Calculated properties

Task: estimate the r²SCAN on HSE06 geometries result for a silicon substitutional on hafnium paired with an yttrium substitutional on hafnium (Si$_\text{Hf}$–Y$_\text{Hf}$) in ferroelectric orthorhombic HfO$_2$ (charge 0, spin 1/2, about C1 symmetry, nucleus: O with 2 Hf at 1.99 to 2.05 Å and 1 O at 2.19 Å, with the most spin) (remark: a lower, rearranged state exists; the electron may be partly the host's own).
Answer: ¹⁷O quadrupole coupling constant -9.34 MHz and local spin population from Voronoi analysis 0.564 electrons